| formula | space group | case | theory | remark | ¹⁴N Fermi contact hyperfine constant [MHz] | ¹⁴N dipolar HFCC A_dip (A∥ = A_iso + 2A_dip) [MHz] |
|---|---|---|---|---|---|---|
| wurtzite aluminium nitride | P63mc | Li atom occupying an Al lattice site complexed with a Mg atom occupying an Al lattice site, charge 0, spin 3/2, about Cs symmetry, nucleus: N with 3 Al at 1.89 to 1.92 Å and 1 Li at 2.12 Å, 3.46 Å from the atom with the most spin, mean of 2 alike | r2SCAN on HSE06 geometries | in a test radical the isotropic part was over 25% off the all-electron value | 13.0 | 10.9 |